* Ni₆HfGe₆ (P6/mmm): MACE-MPA-0 (machine-learned potential) C44 60.35 GPa, VRH Poisson's ratio 0.295, longitudinal sound velocity vl (polycrystalline) 5.221 km/s, aggregate shear-wave velocity VS 2.814 km/s, ΘD (elastic) 390.8 K
* GaWCl₆ (F4̄3m): DFT (PBEsol) near-Fermi-level density of states (DOS, window half-width ≈ 0.2 eV) 0.851 states/eV per atom